crystal, space group, system, method, remark, result
La3CSb, Pm-3m, "Sr incorporated on the La sublattice, 1 in 24", r2SCAN+SOC, -, DOS near EF (about ±0.4 eV) 0.662 states/eV per atom
Ba3Hf2MnO9, P-3m1, "neutral Li interstitial, 30-atom cell", BLYP, -, total spin moment per cell 6.903 μB; largest on-site spin moment 3.500 μB
Au2RuZr, P4/mmm, "neutral antisite Zr on the Ru sublattice, 32-atom cell, from the pure elements", HSE, doubtful: it includes the strain energy of another functional's geometry, E_form 1.11 eV
InGaAl2Sb4, Amm2, "neutral Ga-on-Al antisite (site 2 of 2), 32-atom cell, from the pure elements", HSE, doubtful: it includes the strain energy of another functional's geometry, E_form 0.09 eV
AlB2-type YB2, -, "In incorporated on the Y sublattice, 1 in 8", GGA-PBEsol, -, DOS near EF (about ±0.4 eV) 0.310 states/eV per atom
PdCu3Ga3, P63/m, -, PET-OMAD-S (machine-learned potential), -, enthalpy of formation -0.25 eV per atom
MgGeO3 ilmenite, -, "W incorporated on the Ge sublattice, 1 in 8", r²SCAN, -, unit-cell parameter a 4.991 Å; c-axis lattice parameter 13.75 Å; ⟨d⟩ from the doped site to its 6 NNs 2.021 Å; volumetric strain based on volume per atom 1.980 %
InAlFe3Si3, P-1, -, r²SCAN, -, energy relative to the composition-weighted average of Fe3Al2Si3 and Fe3In2Si3 in their P-1 forms -10.97 meV per atom